Calculated properties

Crystal  Space group  System  Functional  Calculated smallest valence-to-conduction band gap at the same k-point [eV]
Sr3SnZr2O9  Cmmm  at 12 GPa  HSE06@PBE  6.175